Calculations on Ni5CoIr2Si8 (space group Pm, #6) (ε_[010] = +2%, uniaxial) with MACE-MPA-0 (machine-learned potential) yield an energy relative to the unstrained cell of 0.917 meV/atom and a uniaxial stress, positive in tension of 1.172 GPa. With DFT-PBEsol, we obtain for wurtzite BN ((11-20)-plane biaxial strain: -2%) an energy relative to the unstrained cell of 16.29 meV/atom and a mean in-plane stress, positive in tension of -22.41 GPa. With PET-MAD-S 1.6 (machine-learned potential), we obtain for Mo2Zr2C3Si (space group P6_3mc, #186) (ε_[0001] = -2%, uniaxial) an energy relative to the unstrained cell of 3.139 meV/atom and a uniaxial stress, positive in tension of -3.953 GPa. Calculations on tetragonal NbLaO4 ((001) in-plane biaxial strain of +1.5%, no out-of-plane cell relaxation) with PET-MAD-S 1.6+D3(BJ) (machine-learned potential) yield an energy relative to the unstrained cell of 5.552 meV/atom and a mean in-plane stress, positive in tension of 4.127 GPa. Calculations on MoWS3Se (space group P3m1, #156) ((0001)-plane biaxial strain: +0.5%) with PBE+D3(BJ) yield an energy relative to the unstrained cell of 0.676 meV/atom and a mean in-plane stress, positive in tension of 1.356 GPa. With rigid-ion Morse (force field), we obtain for Zn2MgO3 (space group C2/m, #12) ((001) in-plane biaxial strain of +1.5%, no out-of-plane cell relaxation) an energy relative to the unstrained cell of 5.493 meV/atom and a mean in-plane stress, positive in tension of 6.121 GPa. Calculations on chalcopyrite CdSiAs2 (space group I-42d) (+1.5% biaxial strain in the (001) plane) with WC yield an energy relative to the unstrained cell of 2.665 meV/atom and a mean in-plane stress, positive in tension of 1.184 GPa. With PET-MAD-S 1.6 (machine-learned potential), we obtain for Ga3InSb4 (space group Pm, #6) (ε_[001] = -4.5%, uniaxial) an energy relative to the unstrained cell of 14.99 meV/atom and a uniaxial stress, positive in tension of -3.419 GPa. With PET-OMAD-S+D3(BJ) (machine-learned potential), we obtain for NaCl-type MgTe (ε_[111] = +2%, uniaxial) an energy relative to the unstrained cell of 2.045 meV/atom and a uniaxial stress, positive in tension of 1.360 GPa. With DFT-PBEsol, we obtain for AuTe2I (space group Pmma, #51) ((010)-plane biaxial strain: -3%) an energy relative to the unstrained cell of 11.00 meV/atom and a mean in-plane stress, positive in tension of -2.034 GPa. With MACE-MPA-0 (machine-learned potential), we obtain for β-FeB (space group Pnma, #62) ((100)-plane biaxial strain: +2.4%) an energy relative to the unstrained cell of 13.09 meV/atom and a mean in-plane stress, positive in tension of 10.73 GPa. With PET-OMat-S+D3(BJ) (machine-learned potential), we obtain for In2S3 (space group R-3c) (+2% biaxial strain in the (10-10) plane) an energy relative to the unstrained cell of 5.798 meV/atom and a mean in-plane stress, positive in tension of 2.085 GPa. With PET-MAD-S 1.6 (machine-learned potential), we obtain for anatase TiO2 (space group I4_1/amd, #141) (sheared by +3% between the [110] and [001] axes) an energy relative to the unstrained cell of 1.176 meV/atom and a shear stress of 1.188 GPa. With PET-OMAD-S (machine-learned potential), we obtain for Zn2CdO3 (space group P6_3mc, #186) (ε_[0001] = +2.4%, uniaxial) an energy relative to the unstrained cell of 3.192 meV/atom and a uniaxial stress, positive in tension of 3.377 GPa. With PBEsol+D3(BJ), we obtain for SnK4S4 (space group P-43m, #215) ((001)-plane biaxial strain: -1.5%) an energy relative to the unstrained cell of 2.374 meV/atom and a mean in-plane stress, positive in tension of -0.827 GPa. With PET-OMAD-S (machine-learned potential), we obtain for C54-TiSi2 ((001)-plane biaxial strain: -1.2%) an energy relative to the unstrained cell of 3.826 meV/atom and a mean in-plane stress, positive in tension of -3.779 GPa. With MACE-MPA-0 (machine-learned potential), we obtain for Nb6CN2 (space group P-3m1) (-1% biaxial strain in the (0001) plane) an energy relative to the unstrained cell of 3.422 meV/atom and a mean in-plane stress, positive in tension of -3.987 GPa. Calculations on AlB2 (space group P6/mmm, #191) ((10-10)-plane biaxial strain: +2.25%) with DFT-PBEsol yield an energy relative to the unstrained cell of 11.75 meV/atom and a mean in-plane stress, positive in tension of 9.501 GPa. With PET-MAD-S 1.6 (machine-learned potential), we obtain for PbSnBa2O6 (space group P4/mmm, #123) ((100)-plane biaxial strain: -1%) an energy relative to the unstrained cell of 2.859 meV/atom and a mean in-plane stress, positive in tension of -3.116 GPa. Calculations on cubic ZrN (ε_[001] = +1.5%, uniaxial) with PET-OMAD-S (machine-learned potential) yield an energy relative to the unstrained cell of 3.850 meV/atom and a uniaxial stress, positive in tension of 6.789 GPa. Calculations on Ge7C (space group P3m1, #156) ((0001)-plane biaxial strain: +0.8%) with PET-MAD-S 1.6 (machine-learned potential) yield an energy relative to the unstrained cell of 1.385 meV/atom and a mean in-plane stress, positive in tension of 1.362 GPa. With PET-OMat-S (machine-learned potential), we obtain for ZrTi3O8 (space group Cmmm) (-2.4% biaxial strain in the (010) plane, other dimensions held) an energy relative to the unstrained cell of 25.72 meV/atom and a mean in-plane stress, positive in tension of -16.21 GPa. Calculations on Cd4Se3Te (space group P3m1, #156) ((0001)-plane biaxial strain: +2.4%) with PET-OMAD-S (machine-learned potential) yield an energy relative to the unstrained cell of 8.039 meV/atom and a mean in-plane stress, positive in tension of 1.755 GPa. With MACE-MPA-0 (machine-learned potential), we obtain for delta-HfN ((001)-plane biaxial strain: +1.5%) an energy relative to the unstrained cell of 8.515 meV/atom and a mean in-plane stress, positive in tension of 7.531 GPa. With GFN1-xTB (tight binding), we obtain for NbTi4N5 (space group I4/m, #87) ((001)-plane biaxial strain: +3%) an energy relative to the unstrained cell of 20.39 meV/atom and a mean in-plane stress, positive in tension of 10.81 GPa. With PET-OMat-S (machine-learned potential), we obtain for Sn2NiCu3Ag2 (space group Pm, #6) ((001)-plane biaxial strain: -3.6%) an energy relative to the unstrained cell of 8.011 meV/atom and a mean in-plane stress, positive in tension of -2.015 GPa. With CHGNet 0.3.0+D3(BJ) (machine-learned potential), we obtain for Zr3HfO8 (space group Amm2, #38) (ε_[010] = +1.5%, uniaxial) an energy relative to the unstrained cell of 1.284 meV/atom and a uniaxial stress, positive in tension of 2.481 GPa. With SevenNet-0 (machine-learned potential), we obtain for BiNbLi2O6 (space group R3, #146) (-2.4% strain along [1-100], no Poisson relaxation) an energy relative to the unstrained cell of 3.151 meV/atom and a uniaxial stress, positive in tension of -3.387 GPa. With MACE-MPA-0 (machine-learned potential), we obtain for Al5Cu (space group P-3m1, #164) (ε_[0001] = -4.5%, uniaxial) an energy relative to the unstrained cell of 7.349 meV/atom and a uniaxial stress, positive in tension of -3.389 GPa. Calculations on Hf2CaSrO6 (space group I-42m, #121) ((001)-plane biaxial strain: -3.6%) with PET-MAD-S 1.6 (machine-learned potential) yield an energy relative to the unstrained cell of 36.44 meV/atom and a mean in-plane stress, positive in tension of -12.97 GPa. Calculations on SnSiO4 (space group P2, #3) (ε_[010] = -1.5%, uniaxial) with PET-OMAD-S+D3(BJ) (machine-learned potential) yield an energy relative to the unstrained cell of 0.197 meV/atom and a uniaxial stress, positive in tension of -0.334 GPa. Calculations on Sn3SiO8 (space group Cmmm) (+3% uniaxial strain along [001]) with SevenNet-0 (machine-learned potential) yield an energy relative to the unstrained cell of 9.032 meV/atom and a uniaxial stress, positive in tension of 8.371 GPa.